Crystal; Space group; System; Theory; Remark; Result
TaSiC2; R3m; -; DFT (PBEsol); -; "density of states within about 0.2 eV of the Fermi level 0.394 states/eV per atom; mean Fermi velocity 3.639 10⁵ m/s"
Sc (scandium); -; (111) slab, roughly 8 angstroms thick; DFT (PBEsol); -; density of states within about 0.2 eV of the Fermi level 2.416 states/eV per atom
1H-AlCaSi; P-6m2; -; DFT (PBEsol); -; "density of states within about 0.2 eV of the Fermi level 0.352 states/eV per atom; mean Fermi velocity 6.528 10⁵ m/s"
full-Heusler SnCo2Zr(110) slab; -; 4.4 Å thick film; r²SCAN+rVV10; -; "density of states within about 0.2 eV of the Fermi level 0.780 states/eV per atom; spin polarisation near the Fermi level -14.76 %; largest spin moment on one atom 0.947 μB"
quaternary Heusler VFeCoAl; F-43m; (110) surface, 8.0 Å film; DFT (PBEsol); -; "density of states within about 0.2 eV of the Fermi level 0.813 states/eV per atom; spin polarisation near the Fermi level 0.46 %; largest spin moment on one atom 0.609 μB"
tetragonal rutile vanadium(IV) oxide(001) slab; -; 7.1 Å thick film; DFT (PBE); -; "density of states within about 0.2 eV of the Fermi level 0.453 states/eV per atom; spin polarisation near the Fermi level 95.31 %; largest spin moment on one atom 0.992 μB"
Cu-Ni compound Cu3Ni; Pm-3m; -; BLYP; -; density of states within about 0.2 eV of the Fermi level 0.497 states/eV per atom
ζ-Fe2N-type tungsten semicarbide(010) slab; -; 12.1 Å thick film; r2SCAN meta-GGA; -; density of states within about 0.2 eV of the Fermi level 0.498 states/eV per atom
MnP-type zirconium monotelluride(001) slab; Pnma; 14.1 Å thick film; DFT (PBE); -; density of states within about 0.2 eV of the Fermi level 0.810 states/eV per atom
Mg-Ag compound MgAg3; -; (111) slab, ca. 9 Å thick, outermost silver exchanged for cadmium; RPBE; doubtful; density of states within about 0.2 eV of the Fermi level 0.377 states/eV per atom
tetragonal Nb4N3(100) slab; -; 6.5 Å thick film; DFT (PBEsol); -; density of states within about 0.2 eV of the Fermi level 0.542 states/eV per atom
TiTa; Cmmm; -; DFT (PBE); -; "density of states within about 0.2 eV of the Fermi level 1.820 states/eV per atom; mean Fermi velocity 3.463 10⁵ m/s"
HfTa2Si6 (hafnium tantalum silicide); C222; (001) facet, 19.9 Å thick film; DFT-LDA; -; density of states within about 0.2 eV of the Fermi level 0.428 states/eV per atom
Hf-Au-Cu compound Hf4AuCu; C2/m; (100) facet, 17.2 Å thick film; DFT (PBE); -; density of states within about 0.2 eV of the Fermi level 1.204 states/eV per atom
MnP-type chromium monophosphide; -; -; DFT-LDA; -; density of states within about 0.2 eV of the Fermi level 0.819 states/eV per atom
body-centered cubic radium(110) slab; -; 17.9 Å thick film; r2SCAN meta-GGA; -; density of states within about 0.2 eV of the Fermi level 1.070 states/eV per atom
rocksalt indium(II) telluride; -; -; r²SCAN+SOC; -; "density of states within about 0.2 eV of the Fermi level 0.473 states/eV per atom; mean Fermi velocity 9.505 10⁵ m/s"
YMoSe3 (yttrium molybdenum selenide); P3m1; -; PBE+rVV10L; -; "density of states within about 0.2 eV of the Fermi level 0.482 states/eV per atom; spin polarisation near the Fermi level 3.86 %; largest spin moment on one atom 1.076 μB"
AgFeAs (silver iron arsenide); P4/nmm; (001) facet, 6.1 Å thick film; DFT (PBEsol); doubtful; density of states within about 0.2 eV of the Fermi level 0.575 states/eV per atom
Mn-Fe-Co compound MnFe2Co2; Immm; (001) facet, 12.3 Å thick film; DFT (PBEsol); doubtful; "density of states within about 0.2 eV of the Fermi level 1.400 states/eV per atom; spin polarisation near the Fermi level -31.01 %; largest spin moment on one atom 1.811 μB"
TiPdSi2 (titanium palladium silicide); P2_1/m; (010) facet, 5.3 Å thick film; DFT (PBEsol); -; density of states within about 0.2 eV of the Fermi level 0.707 states/eV per atom
ordered W0.5Mo0.5Si2; Cmmm; -; DFT-LDA; -; "density of states within about 0.2 eV of the Fermi level 0.082 states/eV per atom; shear modulus (Hill average) 200.0 GPa; Young's modulus (Hill average) 466.4 GPa"
Ta3Ge4Si2; C2; -; MS2; -; density of states within about 0.2 eV of the Fermi level 0.388 states/eV per atom
γ-titanium monoaluminide(101) slab; P4/mmm; 9.2 Å thick film; r2SCAN meta-GGA; -; density of states within about 0.2 eV of the Fermi level 1.115 states/eV per atom
Co-Pd-Ni compound CoPd2Ni; Pmm2; (110) facet, 8.5 Å thick film; DFT (PBEsol); -; "density of states within about 0.2 eV of the Fermi level 1.190 states/eV per atom; spin polarisation near the Fermi level -71.97 %; largest spin moment on one atom 2.029 μB"
HfSn2Se6 (hafnium tin selenide); C2/m; -; DFT-LDA; doubtful; density of states within about 0.2 eV of the Fermi level 0.165 states/eV per atom
MnP-type cobalt monoarsenide(001) slab; -; 8.8 Å thick film; DFT-LDA; -; "density of states within about 0.2 eV of the Fermi level 0.570 states/eV per atom; largest spin moment on one atom 0.002 μB"
B20 nickel monosilicide(001) slab; P2_13; 4.5 Å thick film; optB86b-vdW; -; density of states within about 0.2 eV of the Fermi level 0.417 states/eV per atom
HfWC (hafnium tungsten carbide); P3m1; (11-20) facet, 6.2 Å thick film; DFT (PBE); -; density of states within about 0.2 eV of the Fermi level 0.639 states/eV per atom
Nb-W compound Nb2W3; C2/m; (110) facet, 12.8 Å thick film; AM05; -; density of states within about 0.2 eV of the Fermi level 0.656 states/eV per atom
Cu3Au-type Pt3V(111) slab; -; 6.8 Å thick film; DFT-LDA; -; "density of states within about 0.2 eV of the Fermi level 1.296 states/eV per atom; spin polarisation near the Fermi level 45.41 %; largest spin moment on one atom 1.073 μB"
FeSe (ferrous selenide); P4/nmm; isolated sheet, 1-layer; DFT-LDA; doubtful; density of states within about 0.2 eV of the Fermi level 0.704 states/eV per atom